{"compound": "rhombohedral Sr3MgPd8", "space_group": "R3m", "method": "r2SCAN", "reflectance (450 nm) [%]": 50, "reflectance (550 nm) [%]": 54, "reflectance (633 nm) [%]": 59, "reflectance (650 nm) [%]": 60}
{"compound": "rhombohedral LiPaSb2S6", "space_group": "R3", "method": "r²SCAN+rVV10", "field gradient Vzz (Li) [×10²¹ V/m²]": 0.048, "field gradient's asymmetry (Li)": 0.00, "quadrupole coupling size (Li) [MHz]": 0.047, "highest NQR line (Li) [MHz]": 0.023, "field gradient Vzz (Pa) [×10²¹ V/m²]": 7.86, "field gradient's asymmetry (Pa)": 0.00}
{"compound": "monoclinic CuIn5Te8", "space_group": "C2", "method": "r²SCAN+rVV10", "gap slope with pressure [meV/GPa]": 29.1, "calculated gap slope with log volume [eV]": -0.89, "calculated least direct gap slope with log volume [eV]": -0.89, "hydrostatic bulk modulus [GPa]": 30.5}
{"compound": "La3Ga5SnO14", "space_group": "P321", "method": "r2SCAN", "gap slope with pressure [meV/GPa]": 38.6, "calculated gap slope with log volume [eV]": -5.27, "calculated least direct gap slope with log volume [eV]": -5.10, "hydrostatic bulk modulus [GPa]": 137}
{"compound": "orthorhombic K2TiP2", "space_group": "Ibam", "method": "r²SCAN+rVV10", "mean Bader basin volume (K) [Å³]": 23.3, "mean Bader basin volume (Ti) [Å³]": 11.1, "mean Bader basin volume (P) [Å³]": 43.0}
{"compound": "hexagonal IrAl6Ge2", "space_group": "P-62m", "method": "r2SCAN", "mean Bader charge (Ir) [e]": -5.15, "mean Bader charge (Al) [e]": 1.62, "mean Bader charge (Ge) [e]": -2.29}
{"compound": "cubic ScMgPdZn", "space_group": "F-43m", "method": "r2SCAN", "interband ε2 (3 eV)": 8.1, "interband ε2 (5 eV)": 8.6}
{"compound": "tetragonal La2YIn", "space_group": "P4/mmm", "method": "r2SCAN", "mean Bader basin volume (La) [Å³]": 30.0, "mean Bader basin volume (Y) [Å³]": 23.2, "mean Bader basin volume (In) [Å³]": 42.0}
{"compound": "tetragonal Hf4Ni15Al", "space_group": "P4/mmm", "method": "r2SCAN", "net moment [μB per atom]": 0.01}
{"compound": "Na3PuCl8", "space_group": "P2", "method": "HSE06", "calculated least direct gap [eV]": 2.46}
{"compound": "cubic Sr3Fe2Ge3O12", "space_group": "Ia-3d", "method": "r²SCAN+U", "electrons per atom (filled shells, O 2p)": 5.1, "band centre from the valence band top (filled shells, O 2p) [eV]": -1.99}
{"compound": "trigonal Mn2SnCl6", "space_group": "P-31m", "method": "r²SCAN+U+rVV10", "electron mass (in the ab plane) [m_e]": 1.7, "electron mass (along c) [m_e]": 1.1}
{"compound": "Bi3Cu2Sb3O14", "space_group": "R-3m", "method": "r2SCAN", "calculated band gap [eV]": 0.00}
{"compound": "monoclinic K2TeCl6", "space_group": "P21/c", "measured": "K2TeCl6 (phase not stated): density = 2.645 g/cm³", "method": "r²SCAN+rVV10", "energy above hull [meV/atom]": 0.0, "cohesive energy [eV/atom]": 2.88, "density [g/cm³]": 2.72, "formation energy with spin-orbit coupling [eV/atom]": -1.516}
{"compound": "monoclinic YTa3O9", "space_group": "P21/m", "method": "r2SCAN", "energy above hull [meV/atom]": 1, "cohesive energy [eV/atom]": 7.43, "density [g/cm³]": 8.01, "formation energy with spin-orbit coupling [eV/atom]": -3.308}
{"compound": "Lu3AuO6", "space_group": "P-1", "method": "r2SCAN", "volume [Å³ per atom]": 12.9}